First-principles data

Task: estimate the r2SCAN result for Ca2Cu3Ga4Ni in P-4m2, no. 115.
Answer: interband ε2 (0.5 eV) 84, interband ε2 (0.75 eV) 56, interband ε2 (1 eV) 34, interband ε2 (1.25 eV) 25, interband ε2 (1.5 eV) 18 and interband ε2 (2 eV) 14

Task: estimate the r²SCAN+rVV10 result for Be2MgTe3 in Cc, no. 9.
Answer: gap slope with pressure -46.4 meV/GPa, calculated gap slope with log volume 2.40 eV, calculated least direct gap slope with log volume 1.98 eV and hydrostatic bulk modulus 51.7 GPa

Q: What does r²SCAN+rVV10 give for HI2Y in R3m, no. 160?
A: The formation energy is -1.40 eV/atom.

Task: estimate the r2SCAN result for S3SrY2 in P-3m1, no. 164.
Answer: formation energy -2.32 eV/atom

Q: What does r2SCAN give for Ag2F6GaLi in P2_1/c, no. 14?
A: The field gradient Vzz (Ga) is 0.174 ×10²¹ V/m², the field gradient's asymmetry (Ga) is 0.85, the quadrupole coupling size (Ga) is 0.720 MHz and the highest NQR line (Ga) is 0.401 MHz.

Task: estimate the r2SCAN result for Hf2P2Pd in P6_3/mmc, no. 194.
Answer: permittivity at 633 nm (ε1) 3.7 and permittivity at 633 nm (ε2) 20

Task: estimate the r2SCAN result for Al3Sr4Zn in Pmm2, no. 25.
Answer: electrons per atom (filled shells, Zn 3d) 10, band centre from the Fermi level (filled shells, Zn 3d) -7.22 eV, electrons per atom (filled shells, Al 3p) 3.1 and band centre from the Fermi level (filled shells, Al 3p) -1.36 eV

Q: What does HSE06 give for LiN7P4 in Pmn2_1, no. 31?
A: The calculated band gap is 5.73 eV.